Simulation summary

Compound  Space group  Case  Method  Result
monoclinic Gd3BiO3  #12  -  DFT-HSE06  calculated direct gap E_g^dir 0.96 eV
orthorhombic ordered Cs0.5K0.5Se  #26  -  r2SCAN+rVV10  total magnetic moment per atom 0.0 μB per atom
cubic Cs3Mo12O36(AsO4)  #197  -  r2SCAN+U  total magnetic moment per atom 0.0 μB per atom
orthorhombic SrAl2C2  #70  -  DFT-r2SCAN  modulus of rigidity (G) 72 GPa; Young's modulus 180 GPa
orthorhombic Cu3TaSe2S2  #35  As substituting for Se (AsSe)  the study of a defect in HSE06 (with r2SCAN's lattice and size correction)  depth of the defect donor level from the conduction band edge (HSE06 hybrid functional) 2.58 eV; defect acceptor ionization energy E_A − E_V calculated with HSE06 0.80 eV; deepest defect level from the nearest band edge (HSE06) 0.80 eV
monoclinic Y2AlSi  #11  -  DFT-PBEsol  atomic volume 23 Å³ per atom
Ti6TlB11  R-3m  -  DFT-PBEsol  density 5.98 g/cc; energy relative to competing phases 21 meV per atom; total DOS at the Fermi energy 0.21 per eV per atom
monoclinic LiGdMgN2  #10  -  DFT-r2SCAN  B_0 126 GPa